iridium (Fm-3m), substitutional Mn dopant (Mn_Ir), 108-atom host supercell
functional: DFT-r2SCAN
Bader charge on Mn: 0.99 e
minimum Mn-Ir distance: 2.71 angstrom
off-centre shift of manganese relative to its lattice site: 0.00 angstrom
CN(Mn): 12
relaxation volume: -1.0 Å^3
hydrostatic component of the elastic dipole, Tr(P)/3: -2.4 eV

m-HfO2(010) between two Mo(110) contacts (5.6 extra O/nm²), O atom (bonded to 1 Hf at 1.97 Å and 2 Mo at 2.00 to 2.08 Å; 4.1 Å from the defect's centre; 1.2 Å outside the electrode's outer plane) at Al on Hf's site (3.3 Å into the monoclinic HfO2(010) from the electrode's outer plane) in a stack
functional: r2SCAN ΔSCF
remark: atoms' shifts narrowly missed their lab check; one small model of the interface; atoms move off their sites
O 1s core-level shift (CLS) referenced to the same atom in the defect-free cell: 0.39 eV

H/Ge(111) at a coverage of one H on every top-layer Ge atom, etch step (*Ge)Ge(OH)3 + HF(g) → *GeH + GeF(OH)3(g) (HF breaking the last Ge-Ge back bond), 1.25 nm² surface cell
functional: transition-state theory on RPBE//r2SCAN+rVV10
remark: r2SCAN+rVV10 missed its lab check on barriers
common logarithm of the rate in s⁻¹ per empty site for crossing the barrier from the gas at 1 Torr and 25 °C: -25.3
common logarithm of the rate in s⁻¹ per empty site for crossing the barrier from the gas at 1 Torr and 250 °C: -13.7
common logarithm of the rate in s⁻¹ per empty site for crossing the barrier from the gas at 1 Torr and 600 °C: -7.4
log10 of the elementary-step rate constant in s⁻¹ from the adsorbed state at T = 25 °C: -19.3
log10 of the elementary-step rate constant in s⁻¹ from the adsorbed state at T = 250 °C: -5.7

β-Ga2O3 (C2/m), S on O's site, on the O site with 3 Ga neighbours at a mean 1.91 Å, net spin 0 μB at charge +2 and 1 μB at charge +1
functional: HISS
remark: a lower electronic state was found; one charge is never the lowest (negative U); one vibration describes it poorly; the host also self-traps holes; such barriers missed their lab check, and real ones can be far lower
classical hole capture barrier at charge +1 from the configuration coordinate diagram: 0.19 eV

monoclinic HfO2(-111) hydroxylated to 2.3 bridged and 2.3 terminal OH groups/nm², C atom (in C2H6Al; bonded to 3 H and Al, and to Hf of the surface) of the adsorbed product of the step O-H* + AlMe3 → O-AlMe2* + CH4, at a coverage of 0.76/nm²
functional: HSE06 ΔSCF on r2SCAN+rVV10 geometries
remark: its lab check passed, but had no case like this; the product may have lower forms
C 1s core-level binding energy (CLBE, from the surface's pre-adsorption vacuum level, aligned to one measured peak): 288.72 eV

a-InGaZnO4 with OH coverage of 6.9 nm⁻², O atom (in a molecule with no bond to the surface; bonded to H and O; donating an H bond to O; one of 2 alike) of intact adsorbed H2O2, at a coverage of 0.86/nm²
functional: HSE06 ΔSCF on r2SCAN+rVV10 geometries
remark: not checked against measurements; one small patch, and a learned potential made the glass; the surface is metastable, as it has a lower form; less sure, as electrons probably drifted into a level that the hole pulls down
O 1s XPS chemical shift vs. O bonded to both H and O in the free H2O2 molecule: -2.81 eV

bilayer of GaSe-type GaInSe2 (Se-In-Ga-Se from the bottom) on SnSe2 in AbC BccB stacking, stacking notation starts at the bottom, capitals mark anions, common in-plane lattice imposed on the layers
functional: rev-vdW-DF2
remark: not checked against measurements; sensitive to the choice of valence shells
energy relative to AbC AbbA stacking: 8.24 meV per unit cell
interlayer separation measured between the facing planes of atoms: 3.066 angstrom

the reaction Si3H8* → SiH3SiH2* + SiH3* on Si-terminated IrSi(011) (axes b < a < c) precovered with 7.6 Si per nm², 1.57 nm² cell
functional: harmonic transition-state theory on optB88-vdW//rev-vdW-DF2
remark: the same calculation in rev-vdW-DF2 missed its lab check on clean surfaces' barriers
log10 k_fwd (s⁻¹) at 200 °C: 4.4
log10 k_fwd (s⁻¹) at 300 °C: 5.7
log10 k_fwd (s⁻¹) at 400 °C: 6.7
common logarithm of the rate constant of the back reaction in s⁻¹ per site, at 300 °C and unit coverages: -3.3
log10 of the fraction of gas-phase collisions with the surface that lead to reaction at 300 °C: -5.3

single Zn adatom at a square-microfacet (A-type) step on the Rh(111) surface
functional: transition-state theory on r2SCAN+rVV10 with PBEsol's prefactor
remark: this method missed its lab check on barriers; the slab's magnetism may be an artefact; the prefactor is assumed, and may be tenfold off
k_ex,down per path (T = 25 °C): 2.3 s⁻¹
k_ex,down per path (T = 100 °C): 570 s⁻¹
k_ex,down per path (T = 250 °C): 310000 s⁻¹
k_ex,down per path (T = 400 °C): 1e+07 s⁻¹

cubic diamond (carbon), substitutional Al dopant adjacent to a substitutional Mg dopant (Al_C–Mg_C), charge +1, spin 1, about C3v symmetry, nucleus: C with 4 C at 1.49 to 1.55 Å, 1.49 Å from the atom with the most spin, mean of 3 alike
functional: DD-PBE0 on HSE06 geometries
carbon-13 contact hyperfine coupling: -7.42 MHz
anisotropic ¹³C HFC A_aniso (A∥ = A_iso + 2A_aniso): 0.80 MHz
net spin within the atom's Voronoi cell: -0.001 electrons

gaseous MoF4(NH2), name: amidotetrafluoromolybdenum
functional: G0W0@ωB97X-D3(BJ)//ωB97X-D3(BJ)
remark: not checked against measurements
binding energy of occupied level 1 counted down from the HOMO, degenerate levels counted once: 9.9 eV
binding energy of occupied level 2 counted down from the HOMO, degenerate levels counted once: 12.1 eV
binding energy of occupied level 3 counted down from the HOMO, degenerate levels counted once: 14.2 eV
binding energy of occupied level 4 counted down from the HOMO, degenerate levels counted once: 14.6 eV
binding energy of occupied level 5 counted down from the HOMO, degenerate levels counted once: 15.1 eV
binding energy of occupied level 6 counted down from the HOMO, degenerate levels counted once: 15.4 eV

amorphous phase of In-Ga-Zn-O with 2:1:2 cation stoichiometry, Ga atom (bonded to 5 O; 3.85 Å from the defect) at an O vacancy holding one H (charge +1; as H on metal; the missing O was bonded to 1 Ga and 3 Zn; nearest metals Zn at 2.0 Å, Zn at 2.2 Å, Ga at 2.3 Å, Zn at 2.7 Å and Zn at 3.3 Å)
functional: LAK on r2SCAN geometries
remark: such values missed their lab check; a learned potential made the glass
quadrupole interaction constant C_Q of the ⁷¹Ga nucleus: -13.8 MHz